Computed values

revPBE gives Ca2CoAg in P4/mmm (+2% biaxial strain in the (001) plane) a near-Fermi-level density of states (DOS, window half-width ≈ 0.2 eV) of 1.147 states/eV per atom, an avg. Fermi velocity vF of 2.214 10⁵ m/s, a spin polarization near EF of -67.24 %, a maximum site-projected spin moment of 1.326 μ_B, a strain energy per atom of 3.832 meV/atom and an average in-plane stress (tensile positive) of 1.121 GPa.

GGA-PBEsol predicts that Li2Ag in P6/mmm (on the lattice of Li2Pd) has a near-Fermi-level density of states (DOS, window half-width ≈ 0.2 eV) of 0.332 states/eV per atom and an avg. Fermi velocity vF of 7.532 10⁵ m/s.